When the 14 O atoms (those within 4 Å of the defect) at an O vacancy (charge 0; the missing O was bonded to 4 In; nearest metals In at 1.8 Å, In at 1.9 Å, In at 2.4 Å, In at 2.5 Å and Ga at 3.5 Å) in In-Ga-O in the amorphous phase (In:Ga at. ratio 2:1) is calculated with r2SCAN (remark: not checked against measurements; a learned potential made the glass), the mean initial-state O 1s binding-energy shift (relative to the same atoms without the defect) is 0.05 eV.
We ran r2SCAN on the 13 O atoms (those within 4 Å of the defect) at an O vacancy (charge 0; the missing O was bonded to 1 In and 3 Zn; nearest metals Zn at 1.7 Å, Zn at 1.9 Å, Zn at 2.0 Å, In at 2.6 Å and Zn at 3.1 Å) in amorphous In-Zn oxide (In:Zn = 1:5) (remark: not checked against measurements; a learned potential made the glass; it may ionize in a larger cell) and found that its mean initial-state O 1s binding-energy shift (relative to the same atoms without the defect) is -0.04 eV.
When the 17 O atoms (those within 4 Å of the defect) at an O vacancy holding two H (charge 0; as two H on metals; the missing O was bonded to 1 In, 1 Ga and 1 Zn; nearest metals Zn at 2.1 Å, Ga at 2.2 Å, In at 2.6 Å, Ga at 2.8 Å and Zn at 3.1 Å) in amorphous InGaZnO_x (In/Ga/Zn molar ratio 1/4/1) is calculated with r2SCAN (remark: not checked against measurements; a learned potential made the glass), the mean initial-state O 1s binding-energy shift (relative to the same atoms without the defect) is 0.03 eV.